Simulation summary

According to PET-MAD-S 1.6 (machine-learned potential), neutral Hg on the Zn site in ZnHg$_{2}$Te$_{3}$ (space group C2, no. 5) ((100) biaxial strain ε = -2% (indexed on the ordered crystal's axes), 24 atoms per cell, elemental reference states) has a defect formation enthalpy ΔH$_{f}$ of 0.61 eV.

At the PET-OMat-S+D3(BJ) (machine-learned potential) level, a neutral vacancy on the S sublattice (site 4 of 7) in ordered SnS$_{1.75}$Se$_{0.25}$ (space group Pm, no. 6) (24-atom supercell, referenced to the pure elements) shows a defect formation enthalpy ΔH$_{f}$ of 1.82 eV.

At the PBEsol level, a neutral vacancy on the Y sublattice in TiYGe (space group P4/nmm, no. 129) (24-atom supercell, referenced to the pure elements) shows a defect formation enthalpy ΔH$_{f}$ of 3.65 eV.

At the PBE level, a neutral Si interstitial in ZnCdSi$_{2}$O$_{6}$ (space group R3, no. 146) (40-atom supercell, referenced to the pure elements) (remark: doubtful: it includes the strain energy of another functional's geometry) shows a defect formation enthalpy ΔH$_{f}$ of 7.06 eV.

At the r2SCAN level, neutral Li at an interstitial site in Ta$_{2}$ScYO$_{8}$ (space group P2, no. 3) (24-atom supercell, referenced to the pure elements) shows a defect formation enthalpy ΔH$_{f}$ of 0.78 eV.

According to LDA, a neutral vacancy on the S sublattice (next to 1 Cd and 3 Hg) in ordered Cd$_{0.5}$Hg$_{0.5}$S (space group R3m, no. 160) (28-atom supercell, referenced to the pure elements) (remark: doubtful: it includes the strain energy of another functional's geometry) has a defect formation enthalpy ΔH$_{f}$ of 2.34 eV.

According to PBE+D3(BJ), a neutral In-on-Ga antisite in InGaN2 (space group P3m1) (36-atom cell, from the pure elements) (remark: doubtful: it includes the strain energy of another functional's geometry) has a defect formation enthalpy ΔH$_{f}$ of 1.13 eV.

At the PET-OMAD-S (machine-learned potential) level, a neutral vacancy on the Se sublattice (site 4 of 6) in SnPbSe$_{2}$ (space group P1, no. 1) (24-atom supercell, referenced to the pure elements) shows a defect formation enthalpy ΔH$_{f}$ of 2.02 eV.